Calculated properties

Formula  Symmetry  Case  observed  Functional  Remark  Result
Ba₂ZrTiN₄  I4̄  -  -  PET-OMAD-S (machine-learned potential)  -  elastic constant C44 29.27 GPa; Poisson's ratio (Hill average) 0.378; longitudinal speed of sound in a polycrystal 4.554 km/s; transverse speed of sound in a polycrystal 2.015 km/s; elastic Debye temperature 258.9 K
Mg₂SeTe  P4/mmm  -  -  PET-MAD-S 1.6 (machine-learned potential)  -  elastic constant C44 35.93 GPa; Poisson's ratio (Hill average) 0.224; longitudinal speed of sound in a polycrystal 4.770 km/s; transverse speed of sound in a polycrystal 2.843 km/s; elastic Debye temperature 327.1 K
RhSn₂  Fm3̄m  +1% biaxial strain in the (001) plane  unstrained RhSn2 (C16, I4/mcm): band gap = 0 eV (a metal, no gap)  HISS  -  computed band gap 0.00 eV
La2Ir2Cu  Immm  -  -  DFT (r2SCAN)  -  volume 21.4 Å³/atom
Fr₂AgAu₅S₄  P1̄  -  -  BEEF-vdW  -  computed band gap 2.37 eV
Ta₃NbPd₈  C2/m  -  -  mBEEF  -  volume 15.2 Å³/atom
BaRhAsO₆  P312  on the lattice of BaRhSbO6  -  mBJ  -  largest spin moment on one atom 1.092 μB
B2NP  P-4m2  +1.2% biaxial strain in the (110) plane  -  DFT (r2SCAN)  without LO-TO splitting  top optical phonon 970 cm-1
CsKGeCl₆  F4̄3m  -  -  LDA+SOC  -  lowest optical phonon at the zone centre (negative if imaginary) 45.74 cm⁻¹
HfMnAu₄  P4/mmm  at 16 GPa  -  DFT-PBEsol  -  computed band gap 0.00 eV
Pb₄Cd₂S₃Se₃  C2/m  -  -  MACE-MPA-0 (machine-learned potential)  without LO-TO splitting  top optical phonon 210 cm-1
NaLa2TaO6  P21/c  +2.25% shear strain between [010] and [100]  -  hybrid DFT (HSE06)  -  computed smallest direct gap 5.904 eV; energy relative to the unstrained cell 1.208 meV/atom; shear stress 1.235 GPa
K₂NaNbSe₄  I4̄2m  -  -  DFT (LDA)  -  hole mass (harmonic mean over directions) 0.711 m_e; shear modulus (Hill average) 5.22 GPa; Young's modulus (Hill average) 14.54 GPa; elastic constant C11 48.12 GPa; elastic constant C12 10.20 GPa
Si2TeS3  Cm  -  -  HSE06+D3  -  volume 29.7 Å³/atom
Al₃PAs₂  Cmc2₁  -  -  DFT (r2SCAN)  -  energy of formation -0.66 eV/atom
VCrPt4  Pmmm  +3% uniaxial strain along [010], other dimensions held  -  DFT-PBEsol  -  net moment 0.16 μB/atom
In3GaPSb3  R3m  -  -  DFT-PBEsol  -  energy of formation -0.08 eV/atom
ScMo₂Al₄  I4/mmm  -  -  DFT-PBEsol  -  phonon-limited resistivity at 300 K 20.5 μΩ cm
Pb₃CdSSe₃  Cm  -  -  DFT-PBEsol  -  transverse speed of sound in a polycrystal 1.753 km/s; elastic Debye temperature 196.8 K
AuScS2  R-3m  -  -  MACE-MPA-0 (machine-learned potential)  -  bulk modulus 72 GPa
TaPt₈  I4/mmm  -1.6% uniaxial strain along [100]  -  DFT (r2SCAN)  -  lattice constant c 3.962 Å; density 20.95 g/cm³; mean distance to the nearest neighbour 2.723 Å; shortest distance from Pt to its first shell of neighbours 2.695 Å; longest distance from Pt to its first shell of neighbours 2.887 Å; mean transverse strain 0.566 %
Hf₂PtSe₆  P3̄m1  -  -  rVV10  -  shear modulus (Hill average) 24.22 GPa; Young's modulus (Hill average) 60.11 GPa; elastic constant C11 120.5 GPa; elastic constant C12 29.87 GPa; elastic constant C13 15.54 GPa; elastic constant C33 39.44 GPa
indium monoantimonide  P2₁/m  -  -  DFT-PBEsol  -  phonon-limited resistivity at 300 K 23.7 μΩ cm
2H-SiC  P63mc  +0.8% uniaxial strain along [1-100]  -  GFN1-xTB (tight binding)  -  energy relative to the unstrained cell 0.790 meV/atom; uniaxial stress, positive in tension 2.803 GPa
LaAgMgIn₄  P4/mmm  -  -  DFT-PBEsol  -  energy of formation -0.31 eV/atom
Hf₂Ti₂N₃  Imm2  -  -  MACE-MPA-0 (machine-learned potential)  -  lowest optical phonon at the zone centre (negative if imaginary) 116.5 cm⁻¹
Hg₇Se₄Te₃  R3m  -  -  DFT-PBEsol  -  energy of formation -0.09 eV/atom
YAgOSe  R3̄m  -  -  DFT-PBEsol  -  mean electron mass 0.29 m_e
Ba3SrMg2As4  Cm  -  -  DFT-PBEsol  -  volume 30.6 Å³/atom
MgPtO₃  R3c  -  -  DFT (r2SCAN)  -  energy of formation -1.57 eV/atom
Ca₂LiO₂Br  R3̄m  -  -  DFT-PBEsol  -  static permittivity 8.2
BeTa  Cmcm  on the lattice of BeZr  -  DFT-PBEsol  -  phonon-limited resistivity at 300 K 66.4 μΩ cm